Calculated properties

compound, symmetry, functional, result, experiment
TbFeSi, P4/nmm, r2SCAN, density 7.37 g/cm3; E_hull (compound itself excluded from the hull) 53 meV per atom; density of states at the Fermi energy 0.77 per eV per atom, -
CuSn2As3 (copper tin arsenide), "Cc, monoclinic", PBEsol, density 5.76 g/cm3; E_hull (compound itself excluded from the hull) 28 meV per atom; density of states at the Fermi energy 0.06 per eV per atom, -
LaS3Sb, "P2_12_12_1, orthorhombic", r2SCAN, density 4.82 g/cm3; E_hull (compound itself excluded from the hull) 24 meV per atom; cohesive energy (E_coh) 4.46 eV per atom, -
NiAs-type PdSb, -, r²SCAN+rVV10, density 9.31 g/cm3; cohesive energy (E_coh) 4.05 eV per atom; density of states at the Fermi energy 0.399 per eV per atom, "density 9.37 g/cm³ (sudburyite, directly measured)"
Al8B16Bi7FeO48, "C2, monoclinic", r2SCAN, density 4.08 g/cm3; E_hull (compound itself excluded from the hull) 50 meV per atom; cohesive energy (E_coh) 6.01 eV per atom, -
Bi2SSb2Te2, "R-3m, rhombohedral", r²SCAN+D4, density 7.12 g/cm3; density of states at the Fermi energy 0.015 per eV per atom, -
SrLaPt intermetallic, "Pnma, orthorhombic", r²SCAN+rVV10, density 7.85 g/cm3; E_hull (compound itself excluded from the hull) 55 meV per atom; cohesive energy (E_coh) 4.87 eV per atom; density of states at the Fermi energy 0.81 per eV per atom, -
MgHgCd2S4 (magnesium mercury cadmium sulfide), "Pmn2_1, orthorhombic", r²SCAN+rVV10, density 4.90 g/cm3; E_hull (compound itself excluded from the hull) 27 meV per atom; cohesive energy (E_coh) 3.04 eV per atom, -
GeMo12Si3, "Pmmm, orthorhombic", r2SCAN, density 9.25 g/cm3; E_hull (compound itself excluded from the hull) 0 meV per atom; cohesive energy (E_coh) 5.63 eV per atom; density of states at the Fermi energy 0.45 per eV per atom, -
Ag16AuIn15Se8Te24, "P1, triclinic", r²SCAN+rVV10, density 6.01 g/cm3; E_hull (compound itself excluded from the hull) 26 meV per atom; cohesive energy (E_coh) 3.08 eV per atom; density of states at the Fermi energy 0.22 per eV per atom, -
CaBi2Te4 (calcium bismuth telluride), "R-3m, rhombohedral", r2SCAN, density 6.44 g/cm3; E_hull (compound itself excluded from the hull) 23 meV per atom; cohesive energy (E_coh) 2.97 eV per atom, -
BiOsSb14Te24, "Cm, monoclinic", r²SCAN+rVV10, density 6.65 g/cm3; E_hull (compound itself excluded from the hull) 33 meV per atom; cohesive energy (E_coh) 2.87 eV per atom; density of states at the Fermi energy 0.23 per eV per atom, -